Calculated properties

formula; case; theory; remark; result
amorphous Ga-Zn oxide (Ga:Zn = 2:1); "Ga atom (bonded to 4 O; 3.98 Å from the defect) at interstitial H (charge +1; as a hydroxyl; nearest metals Ga at 2.4 Å, Zn at 2.5 Å, Ga at 2.5 Å, Ga at 2.6 Å and Zn at 3.3 Å)"; DFT (r2SCAN); "not checked against measurements; a learned potential made the glass; without the cell's charged background, about 0.2 eV higher per unit of positive charge; with the core hole its sign may differ"; "initial-state ΔBE(Ga 1s) vs. the Ga mean in the defect-free film 0.09 eV; initial-state Ga 1s core-level binding energy shift relative to the same atom in the defect-free structure 0.08 eV"
short-circuited Ru(0001)/Pca2_1-ZrO₂(111)/Ru(0001) heterostructure; 6 cation planes thick, hcp Ru strained to fit the film, abrupt single-domain model, polarization counted from cubic fluorite, with 1/2 O removed and 1/2 F added for each outermost cation at its top interface, polarized away from the top interface; TASK on r2SCAN+rVV10 geometries; not checked against measurements; top-interface n-type SBH change from its stoichiometric value -0.24 eV
elementary step PF₃* → PF₂* + F* at the Al/Ru-terminated (110) surface of RuAl; -; harmonic transition-state theory on optB88-vdW//rev-vdW-DF2; the same calculation in rev-vdW-DF2 missed its lab check on barriers; "log10 of the rate constant of the forward reaction in s⁻¹ at 200 °C 7.1; log10 of the rate constant of the forward reaction in s⁻¹ at 300 °C 8.2; log10 of the rate constant of the forward reaction in s⁻¹ at 400 °C 8.9; log₁₀(k_−1/s⁻¹), reverse step, per site with θ = 1 for each reacting adsorbate, T = 300 °C 3.3; log10 of the fraction of gas-phase collisions with the surface that lead to reaction at 300 °C 0.0"
the gas-phase dissociative electron attachment e⁻ + MoO2(NH2)(iPr-amd) → MoO2(NH2) + iPr-amd⁻; iPr-amd: N,N'-diisopropylacetamidinato; PBE0-D3(BJ)//ωB97X-D3(BJ); not checked against measurements; thermochemical onset at 0 K 2.00 eV